Calculated properties

cubic TaFeRhZn(110) slab (F4̄3m, #216), 10.6-Å-thick slab by PBEsol => surface formation energy 2.56 J/m²
Au2Al (Pnma), (001) surface, 8.9 Å film by PET-OMat-S (machine-learned potential) => surface formation energy 0.90 J/m²
trigonal SrPb₂Te₃(112̄0) slab (P3̄m1, #164), 9.2-Å-thick slab by PBEsol => surface formation energy 0.40 J/m²
monoclinic YHf₅N₆(010) slab (C2/m, #12), 4.8-Å-thick slab by r²SCAN+SOC (remark: doubtful: it includes the strain energy of another functional's geometry) => surface formation energy 3.36 J/m²
RbLiPbCl6 (P312), (11-20) surface, 9.9 Å film by PET-MAD-S 1.6 (machine-learned potential) => surface formation energy 0.24 J/m²
orthorhombic SrNi₂Si(100) slab (Pmmn, #59), 6.0-Å-thick slab by HSE12s (remark: doubtful: it includes the strain energy of another functional's geometry) => surface formation energy 1.30 J/m²
monoclinic Sc₆Sb₃AsSe₂(010) slab (C2/m, #12), 11.8-Å-thick slab by PET-OMat-S (machine-learned potential) => surface formation energy 0.83 J/m²
tetragonal Li₂O(001) slab (P4₂/mnm, #136), 18.4-Å-thick slab by r²SCAN+D4 (remark: doubtful: it includes the strain energy of another functional's geometry) => surface formation energy 1.38 J/m²